Calculated properties

hexagonal lanthanum oxide, antimony substituting for lanthanum, charge +1, spin 1/2, about C3v symmetry, nucleus: O with 5 La at 2.44 to 2.82 Å, 3.21 Å from the atom with the most spin, mean of 3 alike
functional: PBEsol on HSE06 geometries
remark: this charge is never the stable one
isotropic part of the ¹⁷O hyperfine tensor: -6.33 MHz
anisotropic ¹⁷O hyperfine coupling constant b (A∥ = a + 2b): -5.00 MHz
¹⁷O quadrupole coupling constant: 0.75 MHz
N↑ − N↓ in the atom's Voronoi cell: 0.038 electrons

anatase titanium dioxide, complex formed by nitrogen substituting for oxygen and yttrium substituting for titanium, charge +1, spin 1/2, about Cs symmetry, nucleus: Ti with 5 O at 1.79 to 2.03 Å and 1 N at 2.13 Å, 2.13 Å from the atom with the most spin
functional: PBEsol on HSE06 geometries
A_iso(⁴⁷Ti): 2.05 MHz
⁴⁷Ti anisotropic hyperfine coupling b (A∥ = a + 2b): 0.22 MHz
⁴⁷Ti quadrupolar coupling constant: 32.3 MHz
N↑ − N↓ in the atom's Voronoi cell: -0.002 electrons